DFT results

[Boltzmann equation in r2SCAN] rhombohedral IrY6O12 (space group R-3, rhombohedral) (remark: without scattering by spins): lattice thermal conductivity anisotropy ratio κ_max/κ_min at room temperature (BTE, r2SCAN) = 1.26, κ_lat along the lowest-conductivity axis (T = 300 K, BTE, r²SCAN) = 5.06 W/m-K, average lattice thermal conductivity at room temperature (r2SCAN) = 5.49 W/m-K
[Boltzmann equation in r2SCAN] rhombohedral PtNiO3 (space group R-3, rhombohedral) (remark: without scattering by spins): lattice thermal conductivity anisotropy ratio κ_max/κ_min at room temperature (BTE, r2SCAN) = 1.51, κ_lat along the lowest-conductivity axis (T = 300 K, BTE, r²SCAN) = 19.32 W/m-K, average lattice thermal conductivity at room temperature (r2SCAN) = 25.9 W/m-K
[Boltzmann equation in r2SCAN+rVV10] ZnCoS2 (space group Pmc21) (remark: without scattering by spins): lattice thermal conductivity anisotropy ratio κ_max/κ_min at room temperature (BTE, r2SCAN) = 1.12, κ_lat along the lowest-conductivity axis (T = 300 K, BTE, r²SCAN) = 31.60 W/m-K, average lattice thermal conductivity at room temperature (r2SCAN+rVV10) = 33.1 W/m-K
[Boltzmann equation in r2SCAN] orthorhombic SnMn2S4 (space group Cmmm, orthorhombic) (remark: without scattering by spins): lattice thermal conductivity anisotropy ratio κ_max/κ_min at room temperature (BTE, r2SCAN) = 1.76, κ_lat along the lowest-conductivity axis (T = 300 K, BTE, r²SCAN) = 2.16 W/m-K, average lattice thermal conductivity at room temperature (r2SCAN) = 2.7 W/m-K
[Boltzmann equation in r2SCAN+rVV10] tetragonal In2SeS2 (space group I41md, tetragonal): lattice thermal conductivity anisotropy ratio κ_max/κ_min at room temperature (BTE, r2SCAN) = 1.14, κ_lat along the lowest-conductivity axis (T = 300 K, BTE, r²SCAN) = 1.28 W/m-K, average frequency-normalised phonon broadening at room temperature from r2SCAN including dispersion interactions = 2.7 %, directionally averaged lattice thermal conductivity κL at room temperature from the r2SCAN phonon BTE = 1.39 W/m-K
[Boltzmann equation in r2SCAN+rVV10] hexagonal RhNbGe (space group P-62m, hexagonal) (remark: without scattering by electrons; metallic, and in good metals electrons carry most of the heat; the lattice part leaves out scattering by electrons, so may be too high): lattice thermal conductivity anisotropy ratio κ_max/κ_min at room temperature (BTE, r2SCAN) = 1.41, κ_lat along the lowest-conductivity axis (T = 300 K, BTE, r²SCAN) = 4.11 W/m-K, directionally averaged lattice thermal conductivity κL at room temperature from the r2SCAN phonon BTE = 4.67 W/m-K, orientationally averaged lattice contribution to the thermal conductivity for a crystallite size of 20 nm at room temperature (vdW-corrected r2SCAN) = 2.23 W/m-K
[Boltzmann equation in r2SCAN] tetragonal MnCaGe (space group P4/nmm, tetragonal) (remark: without scattering by electrons or spins): lattice thermal conductivity anisotropy ratio κ_max/κ_min at room temperature (BTE, r2SCAN) = 1.67, κ_lat along the lowest-conductivity axis (T = 300 K, BTE, r²SCAN) = 4.46 W/m-K, average lattice thermal conductivity at room temperature (r2SCAN) = 6.46 W/m-K
[Boltzmann equation in r2SCAN] monoclinic Hg2Ge2AsP3 (space group C2, monoclinic) (remark: without scattering by electrons): lattice thermal conductivity anisotropy ratio κ_max/κ_min at room temperature (BTE, r2SCAN) = 1.13, κ_lat along the lowest-conductivity axis (T = 300 K, BTE, r²SCAN) = 1.77 W/m-K, directionally averaged lattice thermal conductivity κL at room temperature from the r2SCAN phonon BTE = 1.88 W/m-K